With r2SCAN meta-GGA, we obtain for Zn₃Cu₄ (R3̄m) a shear modulus of elasticity of 36 GPa and a Young's modulus E of 101 GPa.

With r2SCAN meta-GGA, we obtain for Mn₂ScB₂ (I4/mmm) a shear modulus of elasticity of 121 GPa and a Young's modulus E of 283 GPa.

Calculations on Re₂Cr₃C₃ (P6̄m2) with r2SCAN meta-GGA yield a shear modulus of elasticity of 182 GPa and a Young's modulus E of 454 GPa.

Calculations on IrRuMgSb (P4/nmm) with r2SCAN meta-GGA yield a shear modulus of elasticity of 65 GPa and a Young's modulus E of 175 GPa.

Calculations on ScNiBe (Cmcm) with r2SCAN meta-GGA yield a shear modulus of elasticity of 59 GPa and a Young's modulus E of 152 GPa.

With r2SCAN meta-GGA, we obtain for OsRe₃N (P3̄m1) a shear modulus of elasticity of 236 GPa and a Young's modulus E of 595 GPa.

Calculations on Ti5Sn2Si (I4/mcm) with r2SCAN meta-GGA yield a shear modulus of elasticity of 68 GPa and a Young's modulus E of 172 GPa.

Calculations on Zr2Cu (I4/mmm) with DFT (PBE) yield a shear modulus of elasticity of 47 GPa and a Young's modulus E of 122 GPa.

Calculations on Ga₃Gd₂Ge (P6̄m2) with r2SCAN meta-GGA yield a shear modulus of elasticity of 55 GPa and a Young's modulus E of 135 GPa.

With r2SCAN meta-GGA, we obtain for GaIn₂Au₂ (P6₃/mmc) a shear modulus of elasticity of 10 GPa and a Young's modulus E of 28 GPa.

With r2SCAN meta-GGA, we obtain for IrLi₂ (P6₃/mmc) a shear modulus of elasticity of 27 GPa and a Young's modulus E of 73 GPa.

Calculations on RhPt₂NaO₆ (R3) with r2SCAN meta-GGA yield a shear modulus of elasticity of 31 GPa and a Young's modulus E of 80 GPa.

With r2SCAN meta-GGA, we obtain for AuGd₃N (Pm3̄m) a shear modulus of elasticity of 50 GPa and a Young's modulus E of 128 GPa.

Calculations on TaTlN₂Br₆ (Cm) with r2SCAN+rVV10 yield a shear modulus of elasticity of 6 GPa and a Young's modulus E of 17 GPa.

Calculations on Ni₄HfB (P6/mmm) with r2SCAN meta-GGA yield a shear modulus of elasticity of 99 GPa and a Young's modulus E of 258 GPa.

With DFT (PBE), we obtain for Zn₄Pt₄La₃ (Immm) a shear modulus of elasticity of 24.3 GPa and a Young's modulus E of 67 GPa.

With r2SCAN+rVV10, we obtain for Ga₄NiGd (Cmcm) a shear modulus of elasticity of 55 GPa and a Young's modulus E of 139 GPa.

Calculations on SnInPt (F4̄3m) with r2SCAN meta-GGA yield a shear modulus of elasticity of 32 GPa and a Young's modulus E of 86 GPa.

With r2SCAN meta-GGA, we obtain for L12 La3In (Pm-3m) a shear modulus of elasticity of 23 GPa and a Young's modulus E of 58 GPa.

Calculations on MgCuAl (Cmcm) with r2SCAN meta-GGA yield a shear modulus of elasticity of 57.5 GPa and a Young's modulus E of 143 GPa.

Calculations on VNaCs₂F₆ (R3̄m) with r2SCAN+U yield a shear modulus of elasticity of 18 GPa and a Young's modulus E of 48 GPa.

Calculations on BiPd₄Sb₁₂ (P1) with r2SCAN meta-GGA yield a shear modulus of elasticity of 16 GPa and a Young's modulus E of 44 GPa.

With r2SCAN meta-GGA, we obtain for GaNiPt₂ (I4/mmm) a shear modulus of elasticity of 76.2 GPa and a Young's modulus E of 205 GPa.

With DFT (PBE), we obtain for nitratine (sodium nitrate) (R3̄c) a shear modulus of elasticity of 13 GPa and a Young's modulus E of 33 GPa. In the lab, it shows a shear modulus of 12 GPa (nitratine, single crystal, 298 K, isotropic average).

With r2SCAN meta-GGA, we obtain for beta-molybdenum disilicide (P6₂22) a shear modulus of elasticity of 164.9 GPa and a Young's modulus E of 397 GPa. As measured, MoSi2 (I4/mmm) has a Young's modulus of 407 GPa. As measured, MoSi2 (tetragonal, I4/mmm) has a shear modulus of 166.5 GPa (sample density 6.041 g/cm3, about 97% dense).

Calculations on β-tellurium trioxide with DFT (PBE) yield a shear modulus of elasticity of 95 GPa and a Young's modulus E of 212 GPa.

With r2SCAN meta-GGA, we obtain for TiPtGa (P63/mmc) (no spin) a shear modulus of elasticity of 60 GPa and a Young's modulus E of 162 GPa.

With r2SCAN meta-GGA, we obtain for In₂CdYb₃ (P3̄m1) a shear modulus of elasticity of 20.9 GPa and a Young's modulus E of 54 GPa.

Calculations on SnLuCsS₄ (P2₁/m) with r2SCAN+rVV10 yield a shear modulus of elasticity of 18 GPa and a Young's modulus E of 45 GPa.

With r2SCAN+rVV10, we obtain for AgBiS2 (R-3m) a shear modulus of elasticity of 21 GPa and a Young's modulus E of 58 GPa.

With r2SCAN meta-GGA, we obtain for ZrScP (P3̄m1) a shear modulus of elasticity of 41 GPa and a Young's modulus E of 106 GPa.

Calculations on AuIn3Bi (P4/nmm) with r2SCAN meta-GGA yield a shear modulus of elasticity of 16 GPa and a Young's modulus E of 42 GPa.